Computed values

DFT-r2SCAN run on YbNi2Zn3 [P6/mmm] finished: real part ε_1 of the complex permittivity for 633 nm light = -5.4, imaginary part of the relative permittivity at 633 nm = 13
DFT-r2SCAN run on W3P [I-42m] finished: real part ε_1 of the complex permittivity for 633 nm light = -2.8, imaginary part of the relative permittivity at 633 nm = 32